With LDA, we obtain for a nanosheet of Pt₂SnS₂Te₄ an electron affinity χ of 4.4 eV.
With PET-OMAD-S (machine-learned potential), we obtain for the (100) surface of SnP (I4mm) (7.7 Å film) a surface energy of 0.8 J/m2.
With PW91, we obtain for neutral H in an interstitial position in orthorhombic TaScB₄ (Pmmm) (simulation box of 24 atoms) a density of states within about 0.4 eV of the Fermi energy of 0.140 states/eV per atom.
Calculations on a neutral N monovacancy (next to 1 Al, 2 Ga and 1 In) in tetragonal AlGa₃In₄N₈ (P4̄) (simulation box of 32 atoms) with RPBE yield a theoretical max. energy gap near E_F of 1.237 eV and a theoretical occupied-unoccupied gap of 0.000 eV.
With PET-OMat-S (machine-learned potential), we obtain for rhombohedral Ge₄Si₃C (R3m) a cell volume per atom of 19 Å³ per atom.
Calculations on a nanosheet of 1T-TiSe₂ (3-layer slab) with PBE+D3(BJ) yield a density of states within about 0.2 eV of the Fermi energy of 0.294 states/eV per atom.
Calculations on trigonal Be₂CaAs₂(112̄0) surface (P3̄m1) (slab thickness = 5.7 Å) with HSE06 yield a theoretical smallest valence-to-conduction band gap at the same k-point of 1.782 eV.
Calculations on hexagonal Mn₃Cd₂O₈ (P6₃mc) with PBE yield a maximum spin magnetic moment on a single atom of 2.453 μB.
Calculations on monoclinic AlInGa₂O₆ (Cm) with PBE (remark: doubtful) yield a harmonic average of the effective mass of holes over crystal directions of 3.735 m_0.
With r²SCAN+D3(BJ), we obtain for orthorhombic ZrHfCN(1 0 0) surface (Pmn2₁) (slab thickness = 8.1 Å) an E_vac − E_F of 3.6 eV.
Calculations on rutile SnO₂(1 1 0) surface (slab thickness = 6.7 Å) with rigid-ion Morse (force field) yield a surface energy of 1.8 J/m2.
Calculations on AlB2-type MgB₂(112̄0) surface (slab thickness = 7.7 Å) with PBE yield a surface energy of 2.4 J/m2.
With PBE, we obtain for Bi substituting for Ti in monoclinic ordered Hf₀.₅Ti₀.₅O₂ (P2/c) (25% Bi doping) a net μ_spin per cell of 1 μB and a maximum spin magnetic moment on a single atom of 0.341 μB.
With PBE, we obtain for monoclinic Ga₃AlLi₄O₈ (C2) a conduction-band effective mass of 0.43 m_0.
Calculations on a nanosheet of trigonal Ge₂SbBiSe₅ (P3m1) (1-layer-thick film) with r²SCAN+rVV10 (remark: doubtful) yield an electron affinity χ of 4.7 eV.
In experiments on undoped Hg3S2Cl2 (I213), the band gap is 2.56 eV (indirect). With r²SCANh, we obtain for Se substituting for Cl in corderoite (Hg3S2Cl2) (I213) (25% Se) a theoretical max. energy gap near E_F of 1.314 eV, a theoretical occupied-unoccupied gap of 0.000 eV, a net μ_spin per cell of 1 μB and a maximum spin magnetic moment on a single atom of 0.423 μB.
With PBE, we obtain for Au substituting for Fe in tetragonal FeMnTi₂ (P4/mmm) (doped at 1 in 8, biaxially strained by +1.5% in the (001) plane) a density of states within about 0.4 eV of the Fermi energy of 0.691 states/eV per atom, a spin polarization around the Fermi energy of -26.68 %, a net μ_spin per cell of 2.911 μB and a maximum spin magnetic moment on a single atom of 0.675 μB.
Calculations on a slab model of the (112̄0) surface of Al₂SrSi₂ (thickness ≈ 8 Å, indices referred to the ordered cell, Y substituted for the outermost Sr) with PBEsol (remark: doubtful) yield a density of states within about 0.2 eV of the Fermi energy of 0.465 states/eV per atom.
When Al (fcc, Fm-3m) is measured, the work function is 4.2 eV (photoelectric). Calculations on face-centered cubic Al(3 1 1) surface (slab thickness = 3.6 Å) with r²SCAN+D3(BJ) yield an E_vac − E_F of 4.5 eV.
Calculations on cubic Tl₂Y₆SiC (Fm3̄m) with PET-MAD-S 1.6 (machine-learned potential) yield a heat of formation of -0.5 eV atom⁻¹.
With PBE, we obtain for orthorhombic Si₃CGe₂ (Imm2) a density of states within about 0.4 eV of the Fermi energy of 0.094 states/eV per atom.
Calculations on RbNa3Li4O4 (Pm) with SevenNet-0 (machine-learned potential) yield a G_VRH of 17.31 GPa, a VRH-averaged elastic modulus E of 42.06 GPa, a highest zone-center phonon frequency of the computed cell of 787.0 cm⁻¹, a Poisson's ratio (Voigt–Reuss–Hill average) of 0.215, a polycrystalline longitudinal sound velocity of 4.372 km/s and an aggregate shear-wave velocity V_S of 2.635 km/s.
Calculations on Sb substituting for Si in MnP-type PtSi (25% Sb doping) with PW91 yield a density of states within about 0.4 eV of the Fermi energy of 0.321 states/eV per atom.
With MACE-MPA-0 (machine-learned potential), we obtain for the (010) surface of PdNi3GeSi (P21/m) (5.6 Å film) a surface energy of 1.7 J/m2.